Computed values

Compound; Space group; Case; Theory; Remark; Hole conductivity effective mass (directional harmonic mean) [m₀]
trigonal Sr3Mg2Cu2As4; P-3m1, no. 164; -; r²SCAN; -; 0.156
tetragonal Hf2FePtSb2; I-42d, no. 122; +2.4% biaxial strain in the (001) plane, other dimensions held; r²SCAN+rVV10; doubtful; 0.394
trigonal La3Y2LuO9; P3m1, no. 156; -2.25% biaxial strain in the (10-10) plane, other dimensions held; PBEsol; doubtful; 3.477
monoclinic K2CdGeSe3S; P2, no. 3; -; r²SCAN; doubtful; 1.024